DFT results

Calculations on the (001) surface of Ag2CdZn3Ga2S8 (space group P1) with DFT (r2SCAN) yield a surface energy of 0.4 J/m². With DFT (r2SCAN), we obtain for a (051)-oriented surface of Sc$_7$Ru$_2$Te$_2$ (space group Imm2) a surface energy of 0.9 J/m². Calculations on the (221) surface of SrSn3Se4 (space group Cmmm) with DFT (r2SCAN) yield a surface energy of 0.2 J/m². With DFT (r2SCAN), we obtain for a (100)-oriented surface of trirutile Ta$_2$VO$_6$ a surface energy of 1.4 J/m². Calculations on a (10$\bar{1}$0)-oriented surface of wurtzite beryllia with DFT (r2SCAN) yield a surface energy of 1.6 J/m². Calculations on the (100) surface of Hf2Zr2O (space group P4/mmm) with DFT (r2SCAN) yield a surface energy of 1.7 J/m². With r2SCAN+rVV10, we obtain for the (210) surface of HgCdPCl (space group Pna21) (remark: perhaps lowered by a distortion) a surface energy of 0.5 J/m². With DFT (r2SCAN), we obtain for a (010)-oriented surface of ordered MgTe$_{0.25}$Se$_{0.75}$ (space group Pmn2$_1$) a surface energy of 0.4 J/m². Calculations on the (111) surface of MgFe2Mo2O8Cl2 (space group C2/m) with DFT (r2SCAN) yield a surface energy of 0.3 J/m². With DFT (r2SCAN), we obtain for a (001)-oriented surface of Rh$_3$CuAl$_2$ (space group P4/mmm) a surface energy of 2.2 J/m². With DFT (r2SCAN), we obtain for a (001)-oriented surface of NbV$_2$B$_4$ (space group Immm) a surface energy of 3.6 J/m². Calculations on the (100) surface of antiperovskite La3InO (space group Pm-3m) with r2SCAN+rVV10 yield a surface energy of 1.1 J/m². With DFT (r2SCAN), we obtain for a (11$\bar{2}$0)-oriented surface of Sc$_7$NCl$_{12}$ (space group R$\bar{3}$) a surface energy of 0.2 J/m². With DFT (r2SCAN), we obtain for a (311)-oriented surface of sulvanite-type copper tantalum selenide (space group P$\bar{4}$3m) (remark: may be polar) a surface energy of 0.6 J/m². Calculations on a (210)-oriented surface of BaIn$_2$As$_2$ (space group P2/m) with DFT (r2SCAN) yield a surface energy of 0.4 J/m². With r2SCAN+rVV10, we obtain for the (210) surface of luzonite-type In3GaAs4 (space group P-43m) a surface energy of 0.9 J/m². Calculations on a (001)-oriented surface of Ba$_3$HfTa$_4$O$_{15}$ (space group Pc) with DFT (r2SCAN) yield a surface energy of 1.1 J/m². With r2SCAN+rVV10, we obtain for a (11$\bar{2}$0)-oriented surface of Bi$_2$SnSe$_4$ (space group R3m) a surface energy of 0.6 J/m². Calculations on the (30-31) surface of Co3InSn2 (space group P6/mmm) with DFT-PBEsol yield a surface energy of 1.5 J/m². With DFT (r2SCAN), we obtain for a (111)-oriented surface of lanthanum zinc titanate (space group P2$_1$/c) a surface energy of 1.1 J/m². With DFT (r2SCAN), we obtain for a (132)-oriented surface of Ga$_5$P$_3$Te$_3$ (space group Pmm2) a surface energy of 0.6 J/m². With r2SCAN+rVV10, we obtain for the (120) surface of Te2SO7 (space group Pmn21) a surface energy of 0.5 J/m². With DFT (r2SCAN), we obtain for the (10-11) surface of Ta3Cr8Al (space group P3m1) (no spin) a surface energy of 3.5 J/m². With r2SCAN+rVV10, we obtain for a (1$\bar{1}$0)-oriented surface of HgC$_4$F$_6$ (space group P$\bar{1}$) a surface energy of 0.1 J/m².